First-principles data

monoclinic molybdenum tungsten telluride (Mo2WTe6) (C2/m, no. 12) | rev-vdW-DF2 | mean W-site bond distance (CN = 6): 2.731 Å
monoclinic ZrW3SSe7 (Cm, no. 8) | r²SCAN+rVV10 | mean W-site bond distance (CN = 6): 2.563 Å